Simulation summary

Ir(111)-(2×2)-O (θ = 1/4, fcc sites), C atom (bonded to 2 H, and to 3 Ir of the surface) of intact adsorbed CH2, coverage 0.98 × 10¹⁴ cm⁻² / RPBE ΔSCF on r²SCAN+rVV10 geometries (remark: partly dissociated, with a bond stretched by over 18%; at best metastable, as a reacted form is lower) / binding energy of the C 1s photoemission line (zero at the Fermi level, calibrated using one measured line) 284.30 eV
a-SiO2 (4.1 OH/nm²), C atom (in a molecule with no bond to the surface; bonded to 3 H and C; one of 4 alike) of intact adsorbed SiH2(NEt2)2, coverage 0.69 × 10¹⁴ cm⁻² / r²SCAN ΔSCF on r²SCAN+rVV10 geometries (remark: its lab check passed, but had no case like this; one small patch, and a learned potential made the glass; the surface is metastable, as it has a lower form) / C 1s core ionization energy (relative to the vacuum level of the surface with no adsorbate, calibrated using one experimental peak) 290.11 eV
bare Ru(0001), C atom (in C14H16Ru; bonded to 2 H and 2 C; one of 2 alike) of reacted Ru(EtCp)2 (split into C14H16Ru (on Ru) and 2 × H (on Ru)), coverage 0.99 per nm² / RPBE ΔSCF on r²SCAN+rVV10 geometries (remark: its lab check passed, but had no case like this; other products may be lower; the hole is probably overscreened in this small cell; a charge-transfer final state, so the main line may lie higher) / binding energy of the C 1s photoemission line (zero at the Fermi level, calibrated using one measured line) 285.72 eV
clean Co(0001), C atom (in C7H10Pt; bonded to 3 C and Pt) of reacted Pt(MeCp)Me3 (split into C7H10Pt (on Co) and 2 × CH3 (on Co)), coverage 1.19 × 10¹⁴ cm⁻² / RPBE ΔSCF on r²SCAN+rVV10 geometries (remark: its lab check passed, but had no case like this; other products may be lower) / binding energy of the C 1s photoemission line (zero at the Fermi level, calibrated using one measured line) 284.26 eV
HfO2(001) (monoclinic, hydroxylated, bridging OH at 7.6 nm⁻²), C atom (in C6H17HfN2O; bonded to 2 H, N and C; one of 2 alike) of the adsorbed product of the step O-Hf(NEtMe)3* + H2O → O-Hf(NEtMe)2(OH)* + HNEtMe (earlier: Hf(NEtMe)4 binds at O-H and loses NEtMe as HNEtMe), coverage 0.95 × 10¹⁴ cm⁻² / PBEsol ΔSCF on r²SCAN+rVV10 geometries (remark: its lab check passed, but had no case like this; the product may have lower forms) / C 1s core ionization energy (relative to the vacuum level of the surface with no adsorbate, calibrated using one experimental peak) 290.32 eV
gaseous ethylbenzene (PhEt), C atom (bonded to H and 2 C; the highest in binding energy of 3 such; one of 2 alike), gas phase, single molecule / r²SCAN ΔSCF on r²SCAN+rVV10 geometries / vacuum-referenced C 1s core-level binding energy calibrated against one experimental peak 290.11 eV / shift in C 1s core ionisation energy relative to carbon attached to 4 H in CH4 gas -0.73 eV / initial-state contribution to the C 1s core-level shift relative to C bonded to 4 H in gas-phase CH4 0.65 eV / screening contribution to the C 1s binding energy shift with respect to C bound to 4 H atoms in gaseous CH4 -1.38 eV
O-covered Mo(110) (0.50 ML, threefold sites, 2×1), C atom (bonded to 2 C and S) of intact adsorbed PhSH, coverage 0.89 × 10¹⁴ cm⁻² / PBEsol ΔSCF on r²SCAN+rVV10 geometries (remark: its lab check passed, but had no case like this) / binding energy of the C 1s photoemission line (zero at the Fermi level, calibrated using one measured line) 285.13 eV
non-crystalline Al2O3 carrying 7.2 fluorine atoms per nm² of surface, C atom (bonded to 3 H and C) of intact adsorbed EtOH, coverage 0.90 × 10¹⁴ cm⁻² / PBEsol ΔSCF on r²SCAN+rVV10 geometries (remark: its lab check passed, but had no case like this; one small patch, and a learned potential made the glass; the surface is metastable, as it has a lower form) / C 1s core ionization energy (relative to the vacuum level of the surface with no adsorbate, calibrated using one experimental peak) 291.53 eV
pristine RuAl (110) facet, C atom (in C11H22HfN3; bonded to H and 2 C) of reacted HfCp(NMe2)3 (split into C11H22HfN3 (on Al and Ru) and H (on Ru)), coverage 1.00 × 10¹⁴ cm⁻² / r²SCAN ΔSCF on r²SCAN+rVV10 geometries (remark: its lab check passed, but had no case like this; other products may be lower) / binding energy of the C 1s photoemission line (zero at the Fermi level, calibrated using one measured line) 283.78 eV
clean W(110), C atom (bonded to H, 2 C and Hf; one of 5 alike) of intact adsorbed HfCp(NMe2)3, coverage 0.88 × 10¹⁴ cm⁻² / r²SCAN ΔSCF on r²SCAN+rVV10 geometries (remark: its lab check passed, but had no case like this; the hole is probably overscreened in this small cell; a charge-transfer final state, so the main line may lie higher) / binding energy of the C 1s photoemission line (zero at the Fermi level, calibrated using one measured line) 285.21 eV
silicon (100) surface (2×1) whose dimers each carry one hydrogen atom and one OH group, with all the groups on the same side of the row, C atom (in CHF2; bonded to H and 2 F, and to O of the surface) of reacted CF2 (turned into CHF2 (with H from the slab, on O)), coverage 0.85 × 10¹⁴ cm⁻² / PBEsol ΔSCF on r²SCAN+rVV10 geometries (remark: other products may be lower; less sure, as electrons probably drifted into a level that the hole pulls down) / C 1s core ionization energy (relative to the vacuum level of the surface with no adsorbate, calibrated using one experimental peak) 295.14 eV
NiSi(010) (clean surface, Pnma indexing, b = shortest axis), C atom (bonded to 3 H and C; one of 3 alike) of intact adsorbed GaEt3, coverage 0.89 × 10¹⁴ cm⁻² / RPBE ΔSCF on r²SCAN+rVV10 geometries (remark: its lab check passed, but had no case like this; the thin slab distorts; the surface is metastable, as it has a lower form; partly dissociated, with a bond stretched by over 18%; at best metastable, as a reacted form is lower) / binding energy of the C 1s photoemission line (zero at the Fermi level, calibrated using one measured line) 284.16 eV